Simulation summary

With ωB97X-D3(BJ), we obtain for gaseous CoCp(CO)(NMe3)⁻ (doublet, in loosely held pieces, anion of: carbonyl(cyclopentadienyl)(trimethylamine)cobalt) a Hirshfeld charge on the Co atom of -0.07 e and a Hirshfeld spin population on the Co atom of 1.31.